{"compound": "Na4BeP2", "space_group": "R-3m", "method": "r2SCAN meta-GGA", "nearest-neighbour Be–P distance [Å]": 1.98, "nearest-neighbour Na–P distance [Å]": 2.89}
{"compound": "potassium chromate(V)", "space_group": "Fmm2", "method": "r2SCAN+U", "compression modulus [GPa]": 36}
{"compound": "PrIn2Cl5", "space_group": "Pnma", "method": "r2SCAN+rVV10", "avg. Bader charge (Pr) [e]": 2.16, "avg. Bader charge (In) [e]": 0.82, "avg. Bader charge (Cl) [e]": -0.76}
{"compound": "NiPdO", "space_group": "P4/mmm", "method": "r2SCAN meta-GGA", "(ρλ)_max (worst transport axis) [×10⁻¹⁶ Ω m²]": 21.6}
{"compound": "LaIrGa4", "space_group": "Cmcm", "method": "r2SCAN meta-GGA", "lightness (L*)": 81, "CIELAB a* (+ red, − green)": 2, "CIELAB yellow-blue coordinate b*": 2, "CIELAB chroma C*": 2}
{"compound": "SrCoPdAl5", "space_group": "Imm2", "method": "r2SCAN meta-GGA", "nearest-neighbour Co–Al distance [Å]": 2.24, "nearest-neighbour Pd–Al distance [Å]": 2.39, "nearest-neighbour Sr–Pd distance [Å]": 3.33}
{"compound": "Rh2ZnAl8", "space_group": "C2/m", "method": "r2SCAN meta-GGA", "plasma frequency [eV]": 4.54, "Fermi-surface rms average of vF [×10⁵ m/s]": 7.80, "λ × ρ0 [×10⁻¹⁶ Ω m²]": 19.6, "smallest intraband plasma frequency [eV]": 3.87, "ωp,max [eV]": 5.51, "best-axis ρλ [×10⁻¹⁶ Ω m²]": 13.1}
{"compound": "P2SeO7", "space_group": "Pa-3", "method": "r2SCAN meta-GGA", "shear modulus [GPa]": 23.8, "elastic modulus (E) [GPa]": 64.4, "Poisson's ratio": 0.35, "D_calc [g/cm3]": 3.10, "incompressibility K [GPa]": 73.7, "universal elastic anisotropy (AU)": 4.4}
{"compound": "Rb3NaAg2Bi2", "space_group": "Pm", "method": "r2SCAN+rVV10", "energy spacing of the two uppermost valence bands [eV]": 0.04}
{"compound": "La2Ga2Si", "space_group": "Cmcm", "method": "r2SCAN meta-GGA", "log-log slope of magnetic moment versus volume": -0.41, "incompressibility K [GPa]": 70.7}
{"compound": "MnCuAl2", "space_group": "P4/mmm", "method": "r2SCAN meta-GGA", "avg. Im ε_inter for λ from 800 to 2500 nm": 14}
{"compound": "NaGa(SeO3)2", "space_group": "Pnma", "method": "r2SCAN meta-GGA", "band gap pressure coefficient [meV/GPa]": 36.8, "calculated ∂Eg/∂(ln V) [eV]": -2.12, "calculated slope of the minimum direct gap vs. ln(V/V0) [eV]": -2.10, "incompressibility K [GPa]": 57.5}